DFT results

Within PBEsol0, a freestanding sheet of ordered Ga2Se0.5S2.5 (using the Sc4SeS5 cell parameters) (remark: doubtful) is found to have an ionization energy of 6.95 eV. A freestanding sheet of tungsten disulfide (WS2) (under an in-plane biaxial strain of -0.8%) was studied in HSE06@PBE, where its ionization energy equals 5.88 eV. A freestanding sheet of vanadium(III) oxybromide (VOBr) (under an in-plane biaxial strain of +1.5%) was studied in r2SCAN, where its ionization energy equals 5.63 eV. Within PBE0@PBE, a freestanding sheet of ordered As2Se1.5S1.5 (uniaxially strained by +2% along a shortest lattice vector) (remark: doubtful) is found to have an ionization energy of 6.26 eV.